With PBE, we obtain for tetragonal Nb2Se5 in I4/mmm (at 1 GPa) a change in cell volume of -2.431 %.
Calculations on an isolated sheet of MnI2 with PBEsol (remark: not the ground state) yield an E_vac − E_VBM of 5.28 eV.
Calculations on ScBiTi2O6 in R3 with PBE yield an enthalpy of formation of -2.55 eV per atom.
In experiments on Ti (fcc, Fm-3m), a = 4.02 Å (film, nanostructure, nanocrystalline, initial growth stage, ion-beam sputtered). In experiments on Ti (hexagonal, P63/mmc), the density is 4.54 g/cm³. With PBEsol, we obtain for face-centered cubic Ti a crystallographic density D_x of 4.790 g/cm³, an average distance from each atom to its closest neighbor of 2.863 angstrom, an a of 4.049 angstrom and a minimum pair distance r_min around Ti sites of 2.863 angstrom.
Calculations on orthorhombic SnGe2SiO8 in Imm2 with rigid-ion Morse (force field) yield a lowest ω_opt(Γ) (< 0 if imaginary) of 117.7 cm-1.
Calculations on MgPbSe2 in R3m with r2SCAN0 yield a computed energy band gap of 2.46 eV.
Calculations on orthorhombic Sc2Ta2GaAs in F222 (biaxially strained by -0.8% in the (010) plane) with PBE yield an atomic volume of 18.1 Å³/atom.
Calculations on monoclinic ordered GaP0.875Sb0.125 in Cm with PET-OMat-S (machine-learned potential) yield a lowest ω_opt(Γ) (< 0 if imaginary) of 44.56 cm-1.
Calculations on cubic perovskite CsCdF3 in Pm-3m (biaxially strained by -2.4% in the (001) plane) with r²SCAN yield an E_strained − E_unstrained of 10.13 meV/atom and a mean in-plane normal stress in the tension-positive convention of -3.658 GPa.
With PBEsol, we obtain for rhombohedral SnGePb3 in R3m an enthalpy of formation of 0.26 eV per atom.
Calculations on monoclinic SnZnS2 in Pm with LDA yield an atomic volume of 22.4 Å³/atom.
Calculations on an isolated sheet of Hf2MoSnS8 with PBEsol yield a magnetization M of 0.05 Bohr magnetons per atom.
Calculations on orthorhombic ordered Ge0.375Si0.625 in Amm2 ([010] axis strained uniaxially by -0.8%) with PBEsol yield an atomic volume of 21.0 Å³/atom.
Calculations on antifluorite Li2S in Fm-3m ((110)-plane biaxial strain: +3.6%, cell clamped out of plane) with r²SCAN yield an E_strained − E_unstrained of 11.56 meV/atom and a mean in-plane normal stress in the tension-positive convention of 3.266 GPa.
Calculations on TaNbSi in P3m1 with PET-OMAD-S (machine-learned potential) (remark: without LO-TO splitting) yield an ω_max(Γ) of 457 cm-1.
In experiments on Ag2O (P-3m1), a = 3.072, c = 4.941 Å (anti-CdI2 type, high-temperature/high-pressure form). In experiments on Ag2O (cubic, Pn-3m), the density is 7.14 g/cm³ (289.65 K). Calculations on hexagonal Ag2O in P-3m1 with PBE yield a crystallographic density D_x of 8.741 g/cm³, an average distance from each atom to its closest neighbor of 2.338 angstrom, an a of 3.195 angstrom, a c lattice constant of 4.980 angstrom and a mean distance d_avg of the 3 nearest atoms from the Ag site of 2.338 angstrom.